Computed values

r²SCAN+rVV10 with HSE06 band edges gives the point defect S_Se in orthorhombic Sb2Se3 (on the 4c site with 3 Sb neighbours at a mean 2.76 Å) (remark: a charge may not be stable; a further charge may be stable) a highest stable charge of 2 e and a lowest stable charge of 0.00 e.
hybrid DFT (HSE06) gives an As dangling bond (backed by two Ga and one As) near the interface of Al2O3 on As-terminated GaAs(001) (1.6 Å into the GaAs from interface 2, the lower As-terminated (001) face of GaAs against Al2O3, total charge 0, reaction: As-H + H2O → As-OH + H2) (remark: one path at one site in one model; an end point may not be fully relaxed; not checked against measurements) an energy of the final state relative to the neutral passivated site alone and H2O in the gas of 0.15 eV.
r²SCAN molecular dynamics gives the recoil ejection of HfCl from the surface of hydroxylated monoclinic HfO2(001), with 7.6 bridging OH per nm², then modified (OH replaced by Cl: 1.9 per nm²) (kick along the outward normal to the group HfCl as a whole, which has 5 Hf-O bonds to the surface and whose Hf lies 2.25 Å below the highest atom, 1.06 nm² cell at 0 K, one trajectory after a recoil of 20.37 eV) (remark: may be off, as the trajectory didn't conserve energy well) a gain in potential energy (at 119.05 fs) of 11.84 eV, a gain in potential energy (at 146.44 fs) of 11.88 eV, a gain in potential energy (at 177.94 fs) of 12.37 eV, a gain in potential energy (at 209.44 fs) of 12.83 eV, a gain in potential energy (at 237.94 fs) of 12.72 eV and a gain in potential energy (at 267.94 fs) of 13.21 eV.
hybrid DFT (HSE06) gives the Si_B–C_B complex in zinc-blende BN (charge +1, spin 1/2, about Cs symmetry, nucleus: B with 4 N at 1.54 to 1.60 Å, 2.59 Å from the atom with the most spin, mean of 2 alike) (remark: this charge is never the stable one) a quadrupole coupling eQVzz/h of ¹¹B of -0.58 MHz, a field-gradient asymmetry η of 0.77, a net spin on the atom (in its Voronoi cell) of 0.009 electrons, a net s spin on the atom (in its PAW sphere) of 0.001 electrons and a net p spin on the atom (in its PAW sphere) of 0.005 electrons.
r²SCAN+rVV10 predicts that the band of the in-plane vibration of H bonded to three W (mixed with the up-and-down vibration of H bonded to three W; the higher in wavenumber of 2 such; one mode per cell) at the reacting site after the step EtSH → SEt* + H* (EtSH dissociates at a bond to H) on bare W(110) (1.1 nm² cell) (remark: the product may have lower forms) has a share of the named motion in the band of 72 %.
G0W0@ωB97X-D3(BJ)//ωB97X-D3(BJ) gives gaseous MgH(NMe2) (name: (dimethylamido)hydridomagnesium) (remark: not checked against measurements) a binding energy of occupied level 8 (counted from the highest, with levels of like energy grouped) of 15.5 eV, a binding energy of occupied level 9 (counted from the highest, with levels of like energy grouped) of 19.6 eV, a binding energy of occupied level 10 (counted from the highest, with levels of like energy grouped) of 22.5 eV and a binding energy of occupied level 11 (counted from the highest, with levels of like energy grouped) of 26.7 eV.
HSE06 on r²SCAN geometries gives an O atom (bonded to 3 Ga; to 2 Ga without the defect; 3.53 Å from the defect) at an O vacancy with one H 2.5 Å away (charge +1; as H on metal; the missing O was bonded to 3 Ga; the metals nearest to the vacant site are Ga at 1.8 Å, Ga at 2.2 Å, Ga at 2.3 Å, Zn at 2.8 Å and Ga at 3.1 Å) in amorphous In-Ga-Zn oxide (In:Ga:Zn = 1:4:1) (remark: such values missed their lab check; a learned potential made the glass) a quadrupole coupling C_Q of ¹⁷O of -5.76 MHz.
r²SCAN with HSE06 band edges gives the point defect Ir_Sc in monoclinic ordered Sc0.125Al0.875N (space group No. 8) (an ordered alloy) (remark: spin-orbit coupling matters here, and is left out; less sure for a partly filled d or f shell; the host's gap may be too narrow) a transition level above valence band (+2/+1) of 1.99 eV, a transition level below conduction band (+2/+1) of 3.36 eV, a transition level above valence band (+1/0) of 2.73 eV, a transition level below conduction band (+1/0) of 2.62 eV, a transition level above valence band (0/-1) of 3.40 eV and a transition level below conduction band (0/-1) of 1.95 eV.
rev-vdW-DF2 predicts that SiCl2F(ads) → SiClF(ads) + Cl(ads) on Si-terminated Mo5Si3(110) (remark: not checked against measurements) has a reaction energy (each species adsorbed separately) of -0.71 eV.
r²SCAN with HSE06 band edges predicts that the point defect Pb_Al in cubic ordered In0.25Al0.75As (space group No. 215) (an ordered alloy) (remark: spin-orbit coupling matters here, and is left out; this method missed its lab check) has a transition level above valence band (+1/0) of 1.34 eV, a transition level below conduction band (+1/0) of 0.81 eV, a transition level above valence band (0/-1) of 1.78 eV and a transition level below conduction band (0/-1) of 0.37 eV.
r²SCAN+rVV10 predicts that the reaction BH3(g) → BH2* + H* (dissociative adsorption) at the two atoms of one dimer (bare Si and bare Si) on otherwise H-covered Si(001)-2×1 (2.36 nm² cell) (remark: this method missed its lab check on barriers; a higher saddle may lie on the way; the saddle covers only a later part of the step; the saddle covers only part of the step) has a reverse barrier of 0.05 eV.
PBE0-D3(BJ) on r²SCAN+rVV10 geometries predicts that the reaction Al-N + H2S → Al-SH + H-N of one molecule with one Al-N bond in amorphous phase of AlN (at one 1.81 Å bond picked for a low transition state and for a low product, with the attacked Al bonded to 4 N, and the leaving N to 4 Al at angles of 86°, 109° and 126° to the bond) (remark: a learned potential made the glass) has a calculated gap of the cell at Γ (before the molecule comes) of 4.21 eV and a calculated gap of the cell at Γ (with the molecule beside it, before it reacts) of 4.33 eV.
DFT (PBEsol) gives P on Ge's site next to Sn on Ge's site in diamond-cubic Ge (space group Fd-3m) (at the measured lattice, charge +1, C3v symmetry, local vibrational mode: the 2nd highest of 2) a harmonic wavenumber (64-site cell, one k-point) of 336 cm-1.
rev-vdW-DF2 predicts that AlH(hfac) adsorbed on Cu(111) (hfac: hexafluoroacetylacetonate) (remark: this method missed its lab check) has a formation energy (against Al(s), H2O(g), CH4(g), HF(g) and H2(g)) of 7.32 eV.
DD-RSH-CAM gives the point defect Rh_Cd in hexagonal CdS a zero phonon line (electron capture at charge +1) of 2.42 eV, a relaxation energy (electron capture at charge +1) of 0.54 eV, a mean phonon energy (electron capture at charge +1) of 35 meV, a lower bound on the Huang Rhys factor (electron capture at charge +1) of 15.7, a classical barrier to nonradiative capture (electron capture at charge +1) of 1.62 eV and an emission peak if radiative (electron capture at charge +1) of 1.88 eV.
LAK ΔSCF on r²SCAN geometries predicts that an O atom (neighbours In at 2.11 Å (which has 6 O), In at 2.18 Å (4 O), In at 2.24 Å (5 O), In at 2.52 Å (7 O); 3.46 Å from the defect) at an O vacancy holding one H (charge -1; as H on metal; the missing O was bonded to 2 In and 2 Ga; nearest metals In at 1.6 Å, In at 2.0 Å, Ga at 2.2 Å, Ga at 3.0 Å and Ga at 3.3 Å) in In-Ga-O in the amorphous phase (In:Ga at. ratio 2:1) (remark: not checked against measurements; a learned potential made the glass; it may ionize in a larger cell; metals trap two of the electrons, and in HSE06 such forms are almost never as stable as charge +1; includes a lasting rearrangement of the glass; without the cell's charged background, about 0.2 eV higher per unit of positive charge) has a core-level O 1s binding-energy shift (relative to its element's mean in the defect-free film) of -1.27 eV.